First-principles data

Within r2SCAN, an O atom (bonded to 2 Ga and 2 Zn at 1.88 to 2.26 Å) in amorphous InGaZnO4 (defect-free, quenched sample 5) (remark: such values missed their lab check; a learned potential made the glass) is found to have a ¹⁷O C_Q of -3.40 MHz and an asymmetry parameter η of the electric field gradient tensor of 0.88.